Simulation summary

r²SCAN+rVV10 run on amorphous SiO2 with 4.1 OH per nm², etch step (*O)2SiF2 + HF(g) → (*O)SiF3 + *OH (HF breaking the Si-O back bond; once the site has reacted with 1 HF), at a site where one Si atom starts bonded to F at 1.57, F at 1.58, O at 1.59, O at 1.61 Å, 1.45 nm² cell (remark: one patch of a glass that a learned potential made; one site of one small amorphous model; the surface is metastable, as it has a lower form) finished: length of the new Si-F bond in the product = 1.57 Å, length of the new O-H bond in the product = 0.97 Å